Simulation summary

- HfZr2TiN4 [P3m1], neutral Hf-on-Ti antisite, 32-atom cell: r2SCAN density of states within about 0.4 eV of the Fermi level 0.273 states/eV per atom
- Zr4N3 [P-1], Mo substituting for Zr (5-fold site), 1 in 16: HSE06 density of states within about 0.4 eV of the Fermi level 0.346 states/eV per atom
- Co11PbSi4 [Pm-3m]: r2SCAN (remark: doubtful) formation energy -0.02 eV/atom
- Ni3Cu [C2/m], Zn replacing Cu, 1 in 9: r2SCAN lattice constant a 4.292 Å, lattice constant b 2.473 Å, lattice constant c 8.227 Å, mean distance from the doped site to its 12 nearest neighbours 2.502 Å, change in volume per atom 0.394 %
- La3CoAl3Si2, thin film exposing the (10-10) face, about 12 Å thick (on the ordered crystal's own axes), with Y for the outermost La: HSE06 work function 3.29 eV
- ordered Mg0.5Cd0.5S [Pna2_1]: PBEsol calculated band gap 2.19 eV
- Ca4Al3Si [Pmm2], neutral Al-on-Si antisite, 32-atom cell, from the pure elements: SCAN+rVV10 (remark: doubtful: it includes the strain energy of another functional's geometry) formation energy 0.81 eV
- Pt2NiCu3, thin film exposing the (001) face, about 11 Å thick (on the ordered crystal's own axes), with Fe for the outermost Cu: HSE06 magnetic moment 0.85 μB/atom
- KRb5Br6 [Cm]: PET-OMAD-S+D3(BJ) (machine-learned potential) volume 36.8 Å³/atom
- scheelite-type NdAsO4: N12-SX largest spin moment on one atom 2.848 μB
- Pb3Sn2S3Se2 [I4mm], (110) surface, 5.9 Å film: GAM electron affinity 2.69 eV
- RbNa2SbO4(100) [I-42m], 14.9 Å film: PBEsol electron affinity 3.99 eV
- HfGeO4 [Cmmm]: HSE06@PBE calculated band gap 3.44 eV
- Mg2PdSn2, thin film exposing the (101) face, about 9 Å thick (on the ordered crystal's own axes), with In for the outermost Mg: SCAN+rVV10 density of states within about 0.2 eV of the Fermi level 0.323 states/eV per atom
- TlNiGaF6 [P312], neutral Ni self-interstitial, 27-atom cell: HSE06 largest shift of a host atom 0.154 Å
- CaMg5Sn6, thin film exposing the (010) face, about 14 Å thick ({110} on the underlying tetragonal axes): PBEsol work function 3.81 eV